Simulation summary

- Dy₂O₃ (110)/Lu₂O₃ (110) interface: r2SCAN+rVV10 work of separation 3.43 J/m², shortest distance across 2.18 Å, interface dipole -0.601 eV
- SrGa2Si2O8 in Pnma, (100) surface: r2SCAN surface energy 1.0 J/m²
- Rh/Cd₂SeTe (110) interface: r2SCAN interface energy 0.916 J/m²
- Cu₂ZnSiS₄ (010)/cubic GeTe (111) interface: r2SCAN+rVV10 work of separation 0.367 J/m², shortest distance across 2.42 Å, interface dipole 0.0464 eV
- HgI₂ (001)/BiNbO₄ (100): r2SCAN+rVV10 with HSE06 band edges valence offset (film less substrate) 1.23 eV, conduction offset (film less substrate) -1.14 eV
- I41md NbAs(001) on P-4m2 Si3Ge(110) [diamond structure (100)]: r2SCAN+rVV10 with HSE06 band edges (remark: this method failed a lab check: a barrier's change between two metals on one substrate) electron barrier 0.499 eV, hole barrier 0.326 eV
- MnGa (101)/CrB (010) interface: r2SCAN+rVV10 shortest distance across 2.44 Å, contact potential 0.437 eV
- MgTe (112̄0)/BaO (100): r2SCAN+rVV10 with HSE06 band edges valence offset (film less substrate) 0.508 eV, conduction offset (film less substrate) 0.395 eV
- GeBi2Te4 on PtS2: HSE06 with r2SCAN's spin-orbit shift computed lower sheet's gap 2.62 eV
- W₅Si₃ (110)/InGaAs₂ (100) [zincblende (110)] interface: r2SCAN+rVV10 (remark: this method failed a lab check: work of separation) work of separation 2.30 J/m²
- ZrSSe on HfS2: r2SCAN+rVV10 with HSE06 band edges (remark: this method failed a lab check: barrier for holes) hole barrier from the lower sheet into the upper -0.553 eV
- Mg₃Ru/a-HfO₂: r2SCAN (remark: a learned potential made the glass; this method failed a lab check: effective work function on HfO₂) effective work function 3.22 eV
- TiN (100)/YPt₃ (100) interface, coincidence cell 2: r2SCAN+rVV10 work of separation 2.51 J/m², shortest distance across 2.25 Å, contact potential -2.51 eV
- Nb₃Te₄ (101̄0)/ScRh₃ (100) interface: r2SCAN+rVV10 work of separation 2.47 J/m², shortest distance across 2.38 Å, contact potential -1.24 eV
- Pnma Nd2S3(101) on R-3m KSmS2(10-14): r2SCAN+rVV10 with HSE06 band edges (remark: 4f levels left out) valence offset (film less substrate) 0.0518 eV, conduction offset (film less substrate) -1.61 eV
- P63/mmc Ta2AlC(0001) on I-42d CuGaSe2(110): r2SCAN+rVV10 (remark: this method failed a lab check: work of separation) work of separation 2.69 J/m²
- InAs (110)/Cs₂SnCl₆ (110): r2SCAN+rVV10 with HSE06 band edges valence offset (film less substrate) 3.19 eV, conduction offset (film less substrate) -0.443 eV
- LaCd (100)/tetragonal ZrO₂ (001) interface: r2SCAN+rVV10 with HSE06 band edges (remark: this method failed a lab check: a barrier's change between two metals on one substrate) electron barrier 0.669 eV, hole barrier 5.02 eV
- InAs (110)/cubic GaN (110): r2SCAN+rVV10 with HSE06 band edges valence offset (film less substrate) 1.33 eV, conduction offset (film less substrate) -1.38 eV
- SrO (100)/Ba₄As₂O (001) interface: r2SCAN+rVV10 work of separation 0.526 J/m², shortest distance across 2.70 Å, interface dipole -0.767 eV
- ZrTa3C4 in Pm-3m: r2SCAN bulk modulus 311 GPa
- ScAlN₂ (110) [wurtzite (10-10)]/ZnTe (110) interface: r2SCAN+rVV10 work of separation 0.945 J/m², shortest distance across 1.95 Å, interface dipole -1.83 eV
- cubic CdS (110)/KH (100) interface: r2SCAN+rVV10 work of separation 0.733 J/m², shortest distance across 1.88 Å, interface dipole 3.61 eV
- Au (111)/brookite-type TiO₂ (001) interface: r2SCAN+rVV10 (remark: this method failed a lab check: a work of adhesion's change between two substrates) work of separation 0.690 J/m², work of adhesion (at most twice the metal's surface energy) 0.689 J/m², contact angle 116 degrees [lab value: Au on TiO2: work of adhesion 0.71 J/m² ((110) face, solid metal particles, ultrahigh vacuum, HRSEM particle shape)]
- Ir₃Pt/a-ZrO₂: r2SCAN (remark: a learned potential made the glass) work function of the parted electrode 5.25 eV, unrelaxed work of separation 1.69 J/m²
- R-3c RhF3(10-14) on R-3m LaSb5O12(10-14): r2SCAN+rVV10 work of separation 1.61 J/m², shortest distance across 1.98 Å, interface dipole 1.62 eV
- NiSb (101̄1)/RbIO₃ (112̄0) interface: r2SCAN+rVV10 shortest distance across 1.90 Å, interface dipole 0.927 eV
- Aea2 Si2CN4(100) on P41212 SiO2(100): r2SCAN+rVV10 with HSE06 band edges valence offset (film less substrate) 2.17 eV, conduction offset (film less substrate) 0.387 eV
- Mg₂NF (101)/ZrOS (110), coincidence cell 2: r2SCAN+rVV10 with HSE06 band edges valence offset (film less substrate) 0.923 eV, conduction offset (film less substrate) 1.11 eV
- TaAs (101)/BaTe₂ (101) interface, coincidence cell 4: r2SCAN+rVV10 shortest distance across 2.74 Å, interface dipole 0.430 eV
- Zr (0001)/CaGeN₂ (001) interface: r2SCAN+rVV10 (remark: this method failed a lab check: work of separation) work of separation 3.60 J/m²
- LiBr (110)/MgH₂ (100), coincidence cell 3: r2SCAN+rVV10 with HSE06 band edges valence offset (film less substrate) -0.243 eV, conduction offset (film less substrate) 1.01 eV